compound, symmetry, case, theory, remark, result
one He atom on free-standing monolayer 1H-WS2 with one S vacancy in the upper face, -, -, HSE06-D3(BJ) on r2SCAN+rVV10 geometries, r2SCAN+rVV10 missed its lab check on the few such cases measured, "adsorption energy (in its physisorption well on the upper side, negative if bound) -0.028 eV"
ZnGaInO4, P2/m, "tungsten dopant on an indium site, ordered-cation model, ground-state structure for each q", DFT-HSE06, the supercell may bias an open shell's anisotropy; not checked against measurements, (+2/+1) charge transition level above the VBM at -1.5% hydrostatic volume change 2.582 eV; (+2/+1) charge transition level above the VBM at +1.5% hydrostatic volume change 2.695 eV; thermodynamic transition level ε(+2/+1) relative to the valence band maximum under -2% biaxial strain in the (001) plane 2.824 eV; thermodynamic transition level ε(+2/+1) relative to the valence band maximum under +2% biaxial strain in the (001) plane 2.447 eV; ε(+2/+1) − E_VBM under [100] uniaxial stress at -1% strain 2.672 eV; ε(+2/+1) − E_VBM under [100] uniaxial stress at +1% strain 2.605 eV
"a single Mo adatom at a close-packed step, with W in every second site of its edge, of Mo(110)", -, -, transition-state theory on RPBE with r2SCAN+rVV10's prefactor, the same calculation in r2SCAN+rVV10 missed its lab check on barriers; the added element's arrangement is assumed, adatom jump rate per path on the terrace at 25 °C 27 s⁻¹; adatom jump rate per path on the terrace at 100 °C 4100 s⁻¹; adatom jump rate per path on the terrace at 250 °C 1.3e+06 s⁻¹; adatom jump rate per path on the terrace at 400 °C 3.1e+07 s⁻¹
alpha-Al2O3, -, "calcium dopant on an aluminum site, total magnetic moment 3 μB for q = +2 and 2 μB for q = +1", HISS, "the spin is unsure; from an extrapolated curve; such barriers missed their lab check, and real ones can be far lower", Marcus barrier height for hole trapping at the defect with charge +1 0.15 eV
α-cristobalite SiO2(101) with 4.9 single silanols per nm², -, "etch step (*O)3Si(CH3) + HF(g) + H2O(g) → (*O)2SiF(CH3) + *OH + H2O(g) (HF breaking the Si-O back bond, with H2O as the proton's relay), 1.63 nm² cell", transition-state theory on rev-vdW-DF2//r2SCAN+rVV10, r2SCAN+rVV10 missed its lab check on barriers; the products lie above the transition state, log10(k/s⁻¹) for barrier crossing from the adsorbed state at 25 °C -16.8; log10(k/s⁻¹) for barrier crossing from the adsorbed state at 250 °C -4.2; log10(k/s⁻¹) for barrier crossing from the adsorbed state at 600 °C 2.5
Al(CH3CH(CH2)CH3)3I adsorbed on Al-terminated θ-CuAl2(001), -, -, optB88-vdW//rev-vdW-DF2, the same calculation in rev-vdW-DF2 missed its lab check, "formation energy relative to Al(s), CH4(g), HI(g) and H2(g) 4.32 eV"
the gas-phase reaction C6H5NH2 + cyclo[OSiH2OSiH2] → C6H5NHSiH2OSiH2OH, -, second reactant: a molecular model of a siloxane ring of two Si; surface modeled: silica, ωB97X-D3(BJ), -, 298 K reaction entropy at 1 bar -143.5 J/(mol K); vibrational zero-point term in Δ_rH 3.0 kJ/mol
amorphous In-Ga-Zn-O (In:Ga:Zn = 1:2:1), -, "Zn atom (bonded to 4 O; 3.40 Å from the defect) at an O vacancy (charge +2; the missing O was bonded to 3 Ga; nearest metals Ga at 2.5 Å, Ga at 2.7 Å, Ga at 3.3 Å, Zn at 3.3 Å and Zn at 3.4 Å)", HSE06 on r2SCAN geometries, such values missed their lab check; a learned potential made the glass; includes a lasting rearrangement of the glass, C_Q(⁶⁷Zn) -32.4 MHz
bare TiN(100), -, "surface Ti atom (bonded to 5 N, and to Cl of the adsorbate; level with the adsorbate-free surface's top heavy atom; one of 4 alike) beside intact adsorbed TiCl4, coverage 0.86 per nm²", RPBE ΔSCF on r2SCAN+rVV10 geometries, "its lab check passed, but had no case like this; its calibration, in a metal, may not carry over", "Ti 2p3/2 core-level binding energy (CLBE, Fermi-level reference, aligned to one measured peak) 454.88 eV"
amorphous phase of Ti3Al, -, "liquid-quenched, without atomic vibrations", LDA + Kubo-Greenwood on PBEsol geometries, the same calculation in r2SCAN missed its lab check on glasses; a learned potential made the glass, zero-temperature resistivity 161 micro-ohm cm
gaseous LaCl2, -, name: lanthanum dichloride, PBE0-D3(BJ)//ωB97X-D3(BJ), not checked against measurements, adiabatic ionization energy 5.94 eV; EA (vertical) 1.10 eV; EA_ad 1.12 eV; anion vertical electron detachment energy (VEDE) 1.22 eV
monoclinic HfO2(010) between TiN(001) electrodes, -, added N atom (bonded to 1 Ti at 1.90 Å and 2 Hf at 1.95 to 2.14 Å; 2.1 Å into the monoclinic HfO2(010) from the electrode's outer plane) at N on O's site (2.1 Å into the monoclinic HfO2(010) from the electrode's outer plane) in a stack, DFT-r2SCAN, "one small model of the interface; the stack has a lower, rebuilt form; includes a wider rearrangement of the stack; atoms move off their sites", Bader partial charge q of nitrogen (ground state) -1.57 e; screening charge (electrons gained) on the core-hole atom in bands within roughly 1 eV of E_F 0.00